DFT results

* low-density non-crystalline InGaZnO4 (mass density 5.24 g/cm³), O atom (bonded to 2 In and 2 Zn; 3.12 Å from the defect) at an O vacancy holding one H (charge +1; as H on metal; the missing O was bonded to 2 In and 1 Zn; nearest metals In at 2.0 Å, In at 2.1 Å, Zn at 2.2 Å, Zn at 3.1 Å and Ga at 3.2 Å): HSE06 on r2SCAN geometries (remark: such values missed their lab check; a learned potential made the glass) nuclear quadrupole coupling constant C_Q of ¹⁷O -2.22 MHz
* amorphous mixed oxide of indium, gallium and zinc in the atomic proportions 5:1:6, O atom (neighbours Ga at 1.82 Å (which has 4 O), Zn at 1.90 Å (4 O), In at 2.16 Å (5 O); 2.71 Å from the defect) at interstitial H (charge -1; as H on metal; nearest metals Zn at 1.7 Å, Zn at 1.7 Å, Ga at 2.8 Å, Zn at 3.0 Å and In at 3.1 Å): HSE06 on r2SCAN geometries (remark: such values missed their lab check; a learned potential made the glass; usually not the lowest form at this charge) nuclear quadrupole coupling constant C_Q of ¹⁷O -4.83 MHz, EFG asymmetry parameter η 0.87
* amorphous mixed oxide of indium, gallium and zinc in the atomic proportions 5:1:3, O atom (bonded to 2 In and 1 Zn; to 2 In and 2 Zn without the defect; 2.40 Å from the defect) at an O vacancy (charge +2; the missing O was bonded to 3 In and 1 Zn; nearest metals In at 2.3 Å, In at 2.3 Å, Zn at 2.6 Å, In at 2.6 Å and In at 3.7 Å): r2SCAN (remark: such values missed their lab check; a learned potential made the glass) nuclear quadrupole coupling constant C_Q of ¹⁷O 4.13 MHz, EFG asymmetry parameter η 0.88
* amorphous mixed oxide of indium, gallium and zinc in the atomic proportions 4:2:3, O atom (bonded to 3 In and 1 Zn at 1.94 to 2.28 Å), quenched sample no. 4, free of defects: LAK on r2SCAN geometries (remark: such values missed their lab check; a learned potential made the glass) nuclear quadrupole coupling constant C_Q of ¹⁷O 1.67 MHz
* glassy Ga2O3, O atom (neighbours Ga at 1.90 Å (which has 4 O), Ga at 1.91 Å (4 O), Ga at 1.96 Å (5 O); 2.48 Å from the defect) at an O vacancy (charge +2; the missing O was bonded to 3 Ga; nearest metals Ga at 2.3 Å, Ga at 2.4 Å, Ga at 2.7 Å, Ga at 3.0 Å and Ga at 3.3 Å): r2SCAN (remark: such values missed their lab check; a learned potential made the glass) nuclear quadrupole coupling constant C_Q of ¹⁷O 7.66 MHz, EFG asymmetry parameter η 0.17
* amorphous In2O3, O atom (bonded to 3 In; 2.67 Å from the defect) at interstitial H (charge -1; as H on metal; nearest metals In at 1.8 Å, In at 2.2 Å, In at 2.8 Å, In at 3.4 Å and In at 3.5 Å): HSE06 on r2SCAN geometries (remark: such values missed their lab check; a learned potential made the glass; usually not the lowest form at this charge) nuclear quadrupole coupling constant C_Q of ¹⁷O 5.61 MHz
* amorphous mixed oxide of indium, gallium and zinc in the atomic proportions 1:4:1, O atom (bonded to 1 In and 2 Ga at 1.83 to 2.14 Å) (the highest in coupling of 3 such), quenched sample no. 2, free of defects: r2SCAN (remark: such values missed their lab check; a learned potential made the glass) nuclear quadrupole coupling constant C_Q of ¹⁷O 6.39 MHz, EFG asymmetry parameter η 0.39
* amorphous mixed oxide of indium, gallium and zinc in the atomic proportions 2:1:1, O atom (bonded to 1 In, 1 Ga and 2 Zn; 3.67 Å from the defect) at an O vacancy holding one H (charge -1; as H on metal; the missing O was bonded to 1 Ga and 2 Zn; nearest metals Zn at 1.6 Å, Ga at 1.6 Å, Zn at 2.2 Å, Zn at 2.6 Å and In at 3.3 Å): HSE06 on r2SCAN geometries (remark: such values missed their lab check; a learned potential made the glass; the structure isn't a minimum in HSE06; it may ionize in a larger cell; metals trap two of the electrons, and in HSE06 such forms are almost never as stable as charge +1) nuclear quadrupole coupling constant C_Q of ¹⁷O -3.68 MHz
* amorphous mixed oxide of indium, gallium and zinc in the atomic proportions 1:1:2, O atom (neighbours Ga at 1.87 Å (which has 4 O), Zn at 1.91 Å (5 O), In at 2.13 Å (4 O), Zn at 2.16 Å (3 O); 2.5 Å from the defect) at interstitial H (charge -1; as H on metal; nearest metals Zn at 1.7 Å, Zn at 1.9 Å, In at 2.2 Å, Zn at 2.7 Å and Ga at 3.5 Å): LAK on r2SCAN geometries (remark: such values missed their lab check; a learned potential made the glass; usually not the lowest form at this charge) nuclear quadrupole coupling constant C_Q of ¹⁷O 2.74 MHz, EFG asymmetry parameter η 0.32
* amorphous mixed oxide of indium, gallium and zinc in the atomic proportions 3:2:1, O atom (bonded to 2 In, 1 Ga and 1 Zn; to 1 In, 1 Ga and 1 Zn without the defect; 3.71 Å from the defect) at an O vacancy (charge 0; the missing O was bonded to 2 In and 1 Zn; nearest metals In at 1.6 Å, In at 2.3 Å, Ga at 2.8 Å, Zn at 2.9 Å and Ga at 3.4 Å): LAK on r2SCAN geometries (remark: such values missed their lab check; a learned potential made the glass) nuclear quadrupole coupling constant C_Q of ¹⁷O 3.41 MHz
* amorphous In-Ga-Zn oxide (In:Ga:Zn = 3:1:2), O atom (bonded to 2 In and 2 Zn at 1.95 to 2.44 Å), defect-free, quenched sample 3: r2SCAN (remark: such values missed their lab check; a learned potential made the glass) nuclear quadrupole coupling constant C_Q of ¹⁷O 2.82 MHz, EFG asymmetry parameter η 0.61
* amorphous mixed oxide of indium, gallium and zinc in the atomic proportions 3:1:1, O atom (bonded to 3 In; 1.73 Å from the defect) at interstitial H (charge -1; as a hydroxyl; nearest metals In at 2.4 Å, In at 2.5 Å, In at 2.9 Å, Ga at 2.9 Å and Ga at 3.3 Å): LAK on r2SCAN geometries (remark: such values missed their lab check; a learned potential made the glass; metals trap two of the electrons, and in HSE06 such forms are almost never as stable as charge +1; the sign means little, as η is near 1) nuclear quadrupole coupling constant C_Q of ¹⁷O 1.28 MHz
* amorphous In-Ga mixed oxide with a molar In-to-Ga ratio of 2:1, O atom (bonded to 1 In and 3 Ga; 3.79 Å from the defect) at an O vacancy (charge +2; the missing O was bonded to 3 In and 1 Ga; nearest metals Ga at 2.1 Å, In at 2.4 Å, In at 2.6 Å, Ga at 3.2 Å and In at 3.3 Å): LAK on r2SCAN geometries (remark: such values missed their lab check; a learned potential made the glass) nuclear quadrupole coupling constant C_Q of ¹⁷O -2.30 MHz
* amorphous In-Zn mixed oxide with a molar In-to-Zn ratio of 2:1, O atom (bonded to 1 In and 3 Zn at 1.95 to 2.29 Å), quenched sample no. 2, free of defects: LAK on r2SCAN geometries (remark: such values missed their lab check; a learned potential made the glass) nuclear quadrupole coupling constant C_Q of ¹⁷O -2.43 MHz
* amorphous mixed oxide of indium, gallium and zinc in the atomic proportions 1:3:2, O atom (bonded to 2 Ga and 1 Zn; 3.39 Å from the defect) at interstitial H (charge -1; as H on metal; nearest metals Zn at 1.8 Å, In at 1.8 Å, Ga at 2.6 Å, Zn at 2.9 Å and Zn at 3.0 Å): r2SCAN (remark: such values missed their lab check; a learned potential made the glass; usually not the lowest form at this charge) nuclear quadrupole coupling constant C_Q of ¹⁷O 5.41 MHz, EFG asymmetry parameter η 0.61
* amorphous mixed oxide of indium, gallium and zinc in the atomic proportions 1:3:6, O atom (bonded to 2 Ga and 1 Zn; to 1 In and 2 Ga without the defect; 3.66 Å from the defect) at interstitial H (charge -1; as a hydroxyl; nearest metals Zn at 2.4 Å, Zn at 2.4 Å, In at 2.6 Å, Zn at 2.7 Å and Zn at 2.7 Å): r2SCAN (remark: such values missed their lab check; a learned potential made the glass; metals trap two of the electrons, and in HSE06 such forms are almost never as stable as charge +1) nuclear quadrupole coupling constant C_Q of ¹⁷O 4.90 MHz, EFG asymmetry parameter η 0.55